Calculated properties

ZrNbN2 (space group P4/mmm), -4.5% biaxial strain in the (001) plane
functional: revPBE
volume: 10.8 Å³/atom

In3GaSe3S, sheet, +0.75% biaxial strain in its plane
functional: GGA-PBE
ionization potential: 5.98 eV

BaNbMnAs2 (space group I-4m2)
functional: GGA-PBE
remark: doubtful: it includes the strain energy of another functional's geometry
formation energy: -0.66 eV/atom

RbCa4AsO3 (space group P-6m2), -0.8% uniaxial strain along [0001]
functional: PET-OMat-S (machine-learned potential)
volume: 24.9 Å³/atom

tetragonal Fe$_{4}$AsPCl$_{2}$ (space group P4mm), spin-restricted
functional: vdW-DF-cx
density of states within about 0.4 eV of the Fermi level: 0.791 states/eV per atom

tetragonal NbRu (space group P4/mmm), uniaxial [110] strain of +1.2%
functional: GGA-PBE
remark: doubtful
energy relative to the unstrained cell: 0.940 meV/atom

hexagonal MoAg (space group P$\bar{6}$m2)
functional: EAM (force field)
volume: 17.4 Å³/atom

monoclinic GaAl$_{2}$BAs$_{4}$ (space group Cm)
functional: DFT-LDA
volume: 19.9 Å³/atom

cubic zirconium diselenide (space group Fm$\bar{3}$m)
functional: PET-OMat-S (machine-learned potential)
remark: doubtful: it includes the strain energy of another functional's geometry
formation energy: -1.02 eV/atom

AgAlPt2F12 (space group P-1)
functional: GGA-PBEsol
remark: doubtful
hole mass (harmonic mean over directions): 6.369 m_e

orthorhombic Ba$_{3}$ZrTi$_{2}$O$_{9}$ (space group Pmm2)
functional: r²SCAN
remark: doubtful
hole mass (harmonic mean over directions): 1.326 m_e

trigonal W$_{3}$PtS$_{2}$Se$_{6}$ (space group P3m1), sheared by +6.75% between the [1$\bar{1}$00] and [0001] axes
functional: GFN1-xTB (tight binding)
calculated band gap: 0.00 eV

tetragonal CsSnI$_{2}$Br (space group P4/mmm), (001) in-plane biaxial strain of +0.8%
functional: revPBE
remark: without LO-TO splitting
highest zone-center phonon: 38 cm-1

WC-type CrC (space group P-6m2)
functional: r²SCAN
calculated band gap: 0.00 eV

tetragonal Ba$_{2}$SnTiO$_{6}$ (space group P4/mmm), +1% biaxial strain parallel to (110), zero out-of-plane strain
functional: GGA-PBE
electron effective mass: 0.28 m_e

trigonal Cr$_{2}$MoN$_{3}$ (space group P$\bar{3}$m1)
functional: GGA-PBE
magnetic moment: 0.88 μB/atom

CsCl-type ruthenium aluminide, uniaxial [001] strain of -1.2%
functional: GGA-PBE
lowest optical phonon at the zone centre (negative if imaginary): 309.4 cm⁻¹

tetragonal MnFePt$_{6}$ (space group P4/mmm), uniaxial [110] strain of +1%
functional: GGA-PBEsol
volume: 14.5 Å³/atom

trigonal Mo$_{2}$V$_{2}$S$_{7}$Te (space group P3m1)
functional: PBE+D3(BJ)
density of states within about 0.4 eV of the Fermi level: 0.358 states/eV per atom
spin polarisation near the Fermi level: -25.58 %
largest spin moment on one atom: 0.748 μB

In2GaAs3 (space group P3m1)
functional: LAK
calculated smallest direct gap: 0.430 eV

orthorhombic tin carbide (space group Pmma)
functional: GGA-PBEsol
density of states within about 0.2 eV of the Fermi level: 0.369 states/eV per atom

tetragonal LiLaV$_{2}$O$_{7}$ (space group I$\bar{4}$m2)
functional: r²SCAN
electron effective mass: 0.49 m_e

rhombohedral Mg$_{2}$Mn$_{3}$AlS$_{8}$ (space group R$\bar{3}$m)
functional: revPBE
remark: doubtful: the run may have ended in a false, metastable or unconverged electronic or spin state
density of states within about 0.4 eV of the Fermi level: 0.539 states/eV per atom
spin polarisation near the Fermi level: -70.95 %
largest spin moment on one atom: 2.032 μB

aluminum antimonide, 2D form, -1.5% in-plane uniaxial strain perpendicular to the shortest lattice vector
functional: GGA-PBEsol
density of states within about 0.2 eV of the Fermi level: 0.481 states/eV per atom
uniaxial stress, positive in tension: 0.391 N/m

trigonal PbSi$_{3}$C$_{2}$Ge$_{2}$ (space group P3m1)
functional: GGA-PBE
remark: doubtful: it includes the strain energy of another functional's geometry
formation energy: 0.25 eV/atom

monoclinic TiPtSe$_{4}$ (space group C2/m)
functional: DFT-LDA
remark: doubtful: it includes the strain energy of another functional's geometry
formation energy: -0.66 eV/atom

orthorhombic Si$_{2}$P$_{2}$O (space group Cmc2$_{1}$), (001) in-plane biaxial strain of +2%
functional: TPSS
hole mass (harmonic mean over directions): 1.001 m_e

WTeO6 (space group R-3)
functional: GGA-PBE
lowest optical phonon at the zone centre (negative if imaginary): 166.8 cm⁻¹
mean electronic relative permittivity: 6.072
long-wavelength refractive index (mean over directions): 2.464

monoclinic InGaSb$_{2}$ (space group Cm), (100) in-plane biaxial strain of +2.4%
functional: PET-OMAD-S (machine-learned potential)
volume: 32.5 Å³/atom

orthorhombic VTaO$_{4}$ (space group Cmmm), pressurized to 15 GPa
functional: GGA-PBEsol
lattice constant a: 6.439 Å
lattice constant b: 6.514 Å
lattice constant c: 2.943 Å
density: 7.962 g/cm³
mean distance to the nearest neighbour: 1.939 Å

orthorhombic Ca$_{2}$PbSn$_{5}$ (space group Pmmm), sheared by +3% between the [100] and [001] axes
functional: GGA-PBE
density of states within about 0.2 eV of the Fermi level: 0.354 states/eV per atom

MoVSe4 (space group P-6m2), on the lattice of MoVS4
functional: GGA-PBE
magnetic moment: 0.13 μB/atom